According to HSE06 on r²SCAN geometries, a Zn atom (bonded to 4 O; 2.44 Å from the defect) at interstitial H (charge +1; as a hydroxyl; nearest metals Zn at 2.4 Å, Zn at 2.5 Å, Ga at 2.6 Å, Zn at 2.7 Å and Ga at 3.4 Å) in amorphous Ga-Zn-O with Ga:Zn = 1:2 (remark: such values missed their lab check; a learned potential made the glass; includes a lasting rearrangement of the glass) has a C_Q (e²qQ/h) of ⁶⁷Zn of -5.1 MHz.